Simulation summary

| formula | theory | remark | adsorption energy relative to the free atom (negative = bound) [eV] |
|---|---|---|---|
| single Ir adatom on the Ir(100) surface | GGA-PBEsol | the same calculation in r2SCAN+rVV10 missed its lab check on metal adatoms | -7.393 |
| isolated Ru adatom on a pseudomorphic W monolayer on Ta(110) | GGA-PBEsol | the same calculation in r2SCAN+rVV10 missed its lab check on metal adatoms; the added element's arrangement is assumed | -7.360 |